HSE06 gives O substituting for F (6-fold site) in CsNa2F3 (Immm) (1 in 15) a calculated gap between filled and empty levels of 3.529 eV, a net spin moment of the cell of 1 μB and a largest spin moment on one atom of 0.903 μB.
PBEsol gives copper on the magnesium site (next to 8 Mg and 6 Zn) in Zn₃Mg₄ (R-3, no. 148) (site fraction 1/16) a density of states within about 0.4 eV of the Fermi level of 0.293 states/eV per atom.
HSE06 gives tellurium on the antimony site in Ga₄NP₂Sb (Pmm2, no. 25) (site fraction 1/4) a substitution energy of -0.2 eV.
rVV10 gives mercury on the silver site in AgC₄N₃ (Ima2, no. 46) (site fraction 1/4) (remark: doubtful) a substitution energy of 1.2 eV.
r2SCAN gives tellurium on the phosphorus site in GaIn₃PSb₃ (R3m, no. 160) (site fraction 1/4) a substitution energy of 0.0 eV.
r2SCAN predicts that sulfur on the oxygen site (site 1 of 3) in Ruddlesden–Popper Ti₂Sr₃O₇ (site fraction 1/28) has a substitution energy of 4.2 eV.
r2SCAN+SOC gives the (010) surface plane of SnRhY₂ (P2₁/m, no. 11) (film thickness 5.8 Å) a work function of 3.3 eV.
LDA gives the (001) surface plane of InCu₃Au (Imma, no. 74) (film thickness 6.4 Å) (remark: doubtful: it includes the strain energy of another functional's geometry) a surface energy of 1.7 J/m².
r2SCAN gives zinc on the gallium site in NaCl-type GaTe (site fraction 1/27) (remark: doubtful) a density of states within about 0.4 eV of the Fermi level of 0.429 states/eV per atom.
PET-MAD-S 1.6 (machine-learned potential) predicts that a neutral gallium-on-bismuth antisite in Bi₄GaCa₂ (I4/mmm, no. 139) (28-atom simulation cell, with respect to the elemental phases) has a formation energy of 0.6 eV.
PBEsol predicts that the (11-20) surface plane of PtU (R-3m, no. 166) (film thickness 4.3 Å) has a magnetic moment of 1.2 μB per atom.
HISS predicts that Ni2AuZn (P4/mmm) (remark: doubtful: the cell isn't fully relaxed) has a transverse speed of sound in a polycrystal of 1.602 km/s and an elastic Debye temperature of 224.2 K.